{"compound": "tantalum volume diffusion in crystalline fcc iridium", "method": "RPBE", "remark": "the same calculation in r2SCAN missed its lab check", "migration barrier of the pair of substitutional Ta and a vacancy on Ir sites [eV]": 2.65}